Computed values

Compound  Symmetry  System  Functional  Result
Sc6IrO12  R-3  (0001) surface  r2SCAN  VBM depth below vacuum 6.31 eV
Cr3MnAl2 (103) surface  P4mm  -  r2SCAN  surface formation energy 1.88 J/m^2
SrAlH5 (001) surface  Pbcm  -  r2SCAN  surface formation energy 0.48 J/m^2
Ag2CdGeSe4  Pc  -  HSE06  magnetic moment per atom 0.00 μ_B/atom
(CH6N3)(C3H2O5N5)·H2O  P-1  -  HSE06  theoretical electronic band gap 2.91 eV
Sc4TiN5  I4/mmm  -  r2SCAN  G 178 GPa; Young's modulus 422 GPa
L10 TiGa  P4/mmm  -  r2SCAN+rVV10  magnetic moment per atom 0.00 μ_B/atom
LiTa3O8  C2/c  (11-1) surface  r2SCAN  surface formation energy 1.18 J/m^2
YAB (YAB)  -  -  r2SCAN  G 92 GPa; Young's modulus 239 GPa
zinc aluminate spinel (100) surface  Fd-3m  -  r2SCAN  surface formation energy 1.71 J/m^2
Sc2GeTe4  R-3m  -  r2SCAN+rVV10  atomic volume 29.1 Å3/atom
Fe6CoGe (01-15) surface  R3m  -  r2SCAN  surface formation energy 2.24 J/m^2